- oxidation of the Si-Si bond in the silicon cluster model Si(SiH3)F2-SiH3 by H2SO5 in aqueous solution, +3 explicit H2O, [preassociated etchant] = 1 M, stepwise oxidation: ωB97M-V/SMD//B3LYP-D4 (remark: this method missed its lab check) ΔG‡ at 25 °C (maximum rise in G from the reactants or any prior minimum) 76.3 kJ/mol, common logarithm of the transition-state theory (TST) rate per bond per second with 1 molar pre-associated etchant at 25 °C -0.6
- cubic aluminum arsenide (AlAs) [F-43m], carbon replacing arsenic at the intrinsic stacking fault on the (111) plane, defect charge of -1: r²SCAN (remark: not checked against measurements) dopant segregation energy at the site closest to the fault plane, taken from the side of the polar fault with the lower dopant energy, negative values meaning segregation is favored 0.047 eV, minimum segregation energy over sites near the planar fault, for the side of the polar fault on which the defect has the lower energy, negative if bound to the fault 0.018 eV